We ran DFT (r2SCAN) on an H atom (neighbours Zn at 1.63 Å (which has 2 O), Zn at 1.64 Å (3 O); nearest O at 2.76 and 2.82 Å) at an O vacancy holding one H (charge 0; as H on metal; the missing O was bonded to 1 Ga and 3 Zn; nearest metals Zn at 1.7 Å, Zn at 2.0 Å, Ga at 2.2 Å, Zn at 2.7 Å and Ga at 3.3 Å) in amorphous Ga-Zn oxide (Ga:Zn = 1:1) (remark: a learned potential made the glass; this form is never the stable one in HSE06) and found that its atomic s spin population ρ$_{s}$ in the PAW sphere is 0.029 electrons.
We ran HSE06 on r²SCAN geometries on an In atom (neighbours O at 2.08, 2.08, 2.14, 2.18 and 2.30 Å; H at 2.44 Å; nearest metal In at 3.05 Å; 2.44 Å from the defect) at interstitial H (charge 0; as H on metal; nearest metals Zn at 1.9 Å, In at 2.1 Å, In at 2.4 Å, Zn at 2.8 Å and In at 3.3 Å) in amorphous In-Ga-Zn oxide (In:Ga:Zn = 3:1:2) (remark: a learned potential made the glass; the structure isn't a minimum in HSE06; this form is never the stable one in HSE06) and found that its atomic s spin population ρ$_{s}$ in the PAW sphere is -0.004 electrons, its p-projected spin density integrated over the atomic PAW sphere is -0.002 electrons and its d component of the site-projected spin magnetisation (PAW sphere) is 0.005 electrons.
When a Zn atom (neighbours O at 1.96, 2.04, 2.13, 2.19 and 2.29 Å; nearest metal Zn at 2.77 Å; 4.29 Å from the defect) at interstitial H (charge 0; as H on metal; nearest metals Zn at 1.7 Å, Ga at 2.8 Å, Ga at 2.8 Å, Zn at 3.0 Å and Zn at 3.1 Å) in a-InGaZnO (In:Ga:Zn = 1:3:2) is calculated with HSE06 on r²SCAN geometries (remark: a learned potential made the glass; the structure isn't a minimum in HSE06; this form is never the stable one in HSE06), the atomic s spin population ρ$_{s}$ in the PAW sphere is 0.000 electrons, the p-projected spin density integrated over the atomic PAW sphere is 0.002 electrons and the d component of the site-projected spin magnetisation (PAW sphere) is 0.004 electrons.
When an In atom (neighbours O at 2.12, 2.15, 2.17, 2.17 and 2.31 Å; nearest metal Zn at 3.09 Å; 4.99 Å from the defect) at an O vacancy (charge +1; the missing O was bonded to 2 In and 1 Ga; nearest metals Ga at 1.9 Å, In at 2.1 Å, In at 3.0 Å, Ga at 3.7 Å and Ga at 3.7 Å) in amorphous InGaZnO$_{4}$ (a-InGaZnO$_{4}$) is calculated with DFT (r2SCAN) (remark: a learned potential made the glass; it may ionize in a larger cell; this form is never the stable one in HSE06), the atomic s spin population ρ$_{s}$ in the PAW sphere is 0.007 electrons, the p-projected spin density integrated over the atomic PAW sphere is 0.001 electrons and the d component of the site-projected spin magnetisation (PAW sphere) is 0.001 electrons.